Calculated properties

DD-PBE0 on HSE06 geometries gives a gallium-on-arsenic antisite defect complexed with a hydrogen interstitial in zincblende AsGa (charge 0, spin 1/2, about Cs symmetry, nucleus: As with 4 Ga at 2.44 to 2.47 Å, 3.95 Å from the atom with the most spin, mean of 2 alike) a net spin within the atom's Voronoi cell of 0.037 electrons.

DD-PBE0 on HSE06 geometries gives Cl on O's site next to F on O's site in monoclinic ZrO2 [P21/c] (charge +1, spin 1/2, on the O site with 3 Zr at a mean 2.09 Å and the O site with 3 Zr at a mean 2.09 Å, about C1 symmetry, nucleus: Zr with 7 O at 2.05 to 2.28 Å, 3.18 Å from the atom with the most spin) a net spin within the atom's Voronoi cell of 0.112 electrons.